Simulation summary

## Sc$_{2}$TaRh$_{9}$ (P4/mmm)
DFT-r2SCAN results
average Sc Bader charge: 1.60 e
average Ta Bader charge: 1.62 e
average Rh Bader charge: -0.54 e

## Sr3Ce2ZrP6 (C2/m)
r2SCAN+rVV10 results
density of states effective mass for electrons: 2.1 m₀
N$_{c}$ at room temperature: 7.6e+19 per cm³
energy offset of the second conduction band from the first: 0.02 eV
effective mass (holes): 0.90 m₀
m$_{h}$* (DOS): 1.5 m₀
effective density of states for holes at room temperature: 4.7e+19 per cm³

## LaAgZnF$_{6}$ (P4$_{2}$nm)
DFT-r2SCAN results
CBM effective mass: 0.58 m₀

## TlBiCoCl$_{6}$ (P312)
r2SCAN+U+rVV10 shifted to the HSE06 gap results
RI at 589 nm (polarization ⊥ c): 2.01
n (E ∥ c, λ = 589 nm): 1.97